DFT results

| Compound | Space group | Case | experiment | Method | net spin moment [μB/atom] |
|---|---|---|---|---|---|
| CrBiO$_3$ | Pm$\bar{3}$m | - | CrBiO3 (C2/c): saturation moment per atom = 0.01 μB (in a saturating field, approximate weak net moment of antiferromagnet, below 120 K) | GGA-PBEsol | 0.00 |
| MnIr$_3$O$_8$ | R$\bar{3}$m | +2% uniaxial deformation along [11$\bar{2}$0] | - | rev-vdW-DF2+SOC | 0.20 |